Task: estimate the rVV10 result for C4H6P10 in P21/c.
Answer: calculated band gap 0.4 eV

Q: What does HISS give for Co3CuAl4 in P3m1 (cell parameters taken from Co3CuIn4)?
A: The calculated band gap is 0.0 eV.

Task: estimate the HSE12 result for LiZrCoPb in P4222.
Answer: calculated band gap 0.0 eV

Q: What does revM11 give for MgZn3Po4 in P-43m?
A: The calculated band gap is 4.2 eV.

Task: estimate the PBEsol+DMFT result for KLaRu2O6 in C2/m.
Answer: calculated band gap 0.6 eV

Q: What does HSE06 give for Ag4Cd2SiGeS8 in Pm (+1% biaxial strain parallel to (001))?
A: The calculated band gap is 2.0 eV.

Task: estimate the LDA result for Ag2PtF6 in P-3m1.
Answer: calculated band gap 1.8 eV

Task: estimate the HISS+SOC result for PdAu6Ga in I4/mmm.
Answer: calculated band gap 0.0 eV

Task: estimate the HSEsol result for a sheet of SnInBiTe4 (+3% uniaxial strain along a shortest lattice vector).
Answer: calculated band gap 0.8 eV

Task: estimate the HISS result for Sc4SbTe4 in C2/m (-2% [001] uniaxial strain).
Answer: calculated band gap 0.0 eV

Task: estimate the r2SCAN-L result for Zr3SSe3Te2 in P3m1.
Answer: calculated band gap 0.0 eV

Task: estimate the HSE06 result for AgZnIn2 in R-3m (-1.2% biaxial strain parallel to (0001)).
Answer: calculated band gap 0.0 eV